Calculated properties

* Ru in P63/mmc, defect pair of molybdenum and off-center fluorine, each replacing one ruthenium atom,, 96-site supercell, 2.08 Å apart, on lattice sites 2.65 Å apart, sharing 2 host neighbours, F beside 2 Ru: DFT (r2SCAN) relaxation volume change ΔV_rel on pairing 0.1 Å^3, largest shift in position of any host atom 0.07 Å, partial charge on molybdenum from Bader analysis 0.94 e, closest Mo-Ru contact 2.61 Å, Mo off-site displacement 0.08 Å, partial charge on fluorine from Bader analysis -0.69 e
* RuAl in Pm-3m, pair of hydrogen and oxygen interstitials, CsCl type structure, 108-site supercell, 2.65 Å apart, sharing 1 host neighbour, H beside 2 Ru and 2 Al, O beside 2 Al and 2 Ru: DFT (r2SCAN) relaxation volume change ΔV_rel on pairing 0.0 Å^3, largest shift in position of any host atom 0.37 Å, partial charge on hydrogen from Bader analysis -0.55 e, closest H-Ru contact 1.70 Å, partial charge on oxygen from Bader analysis -1.42 e, closest O-Al contact 1.80 Å